DFT results

Within DFT-r2SCAN, the Hf-Pd-Cu compound Hf4PdCu (Cmmm) is found to have an enthalpy of formation of -0.3 eV atom⁻¹. Within PET-OMAD-S+D3(BJ) (machine-learned potential), ordered KTa0.5Nb0.5O3 (R3m) (2 + 2 superlattice) (remark: doubtful) is found to have a volume of 12 Å3/atom. Within MACE-MPA-0 (machine-learned potential), ordered Zr0.5Ti0.5GeO4 (P2/c) (2 + 2 superlattice) is found to have a volume of 12 Å3/atom. AgCuAuI4 (silver copper gold iodide) (I-4) was studied in GFN1-xTB (tight binding), where its volume equals 33 Å3/atom. Within DFT (LDA), W3Ge (Pm-3n) (remark: doubtful: it includes the strain energy of another functional's geometry) is found to have an enthalpy of formation of 0.1 eV atom⁻¹. Within DFT-PBEsol, the Ti-Mg-Ga compound TiMgGa (P63/mmc) is found to have a density of electronic states g(E) within roughly 0.4 eV on either side of the Fermi level of 0.676 states/eV per atom, a polycrystalline shear modulus in the Voigt-Reuss-Hill approximation of 61.27 GPa, an isotropic Young's modulus in the Voigt–Reuss–Hill (VRH) scheme of 150.1 GPa, an elastic constant C11 of 162.5 GPa, an elastic constant C12 of 75.23 GPa and an elastic constant C13 of 37.50 GPa. TaTiSi2 (tantalum titanium silicide) (P21/m) (4 + 4 superlattice) was studied in MS-B86bl, where its volume equals 15 Å3/atom. Within DFT-HSE06, Sr2Au3Al4As (strontium gold aluminum arsenide) (P-4m2) is found to have a density of electronic states g(E) within roughly 0.4 eV on either side of the Fermi level of 0.372 states/eV per atom. Cs2AuCuTeSe (Cm) (1 + 1 superlattice) was studied in DFT-HSE06 (remark: doubtful), where its harmonic average of the effective mass of holes over crystal directions equals 0.513 m0. Within DFT-PBEsol, WBC (P2/c) (2 + 2 superlattice) is found to have a volume of 9 Å3/atom. RbCuC2 (rubidium copper carbide) (P42/mmc) was studied in mBJ, where its calculated band gap E_g equals 2.5 eV. the V-Ni compound VNi3 (Pmmn) was studied in PET-OMat-S (machine-learned potential), where its Debye temperature from elastic constants equals 483.7 K. Within DFT-HSE06, the Co-Ni-Ga compound CoNiGa2 (P4/mmm) (2 + 2 superlattice) is found to have a density of electronic states g(E) within roughly 0.4 eV on either side of the Fermi level of 0.270 states/eV per atom. the Hf-Cu-Pd compound Hf2CuPd (Pmm2) (3 + 3 superlattice) was studied in MVS, where its density of electronic states g(E) within roughly 0.4 eV on either side of the Fermi level equals 0.492 states/eV per atom. ordered SrAl0.5In0.5Bi2 (P4/mmm) (1 + 1 superlattice) was studied in DFT-r2SCAN, where its crystallographic density D_x equals 7.830 g/cm3, its nearest-neighbor distance averaged over all atoms equals 3.465 Å, its lattice constant a equals 7.112 Å, its c lattice constant equals 4.834 Å, its mean In–neighbor distance (12 nearest neighbors) equals 3.542 Å and its mean Al–neighbor distance (12 nearest neighbors) equals 3.479 Å. the Ti-Cu-Ni compound Ti2Cu5Ni5 (Pmmm) (1 + 1 superlattice) was studied in DFT-r2SCAN, where its mean Cu–neighbor distance (12 nearest neighbors) equals 2.543 Å.